First-principles data

Within mBEEF, MgCdZn2S4 (P-42m) is found to have a calculated smallest direct gap of 2.911 eV. Within HSE, Ca2Rh3Al (R-3m) (remark: doubtful: it includes the strain energy of another functional's geometry) is found to have a formation energy per atom of -0.71 eV/atom.